Computed values

Ba<sub>7</sub>Ta<sub>8</sub>O<sub>24</sub> (Pm-3m), (100) face
functional: DFT-r2SCAN
E<sub>surf</sub>: 1.2 J m-2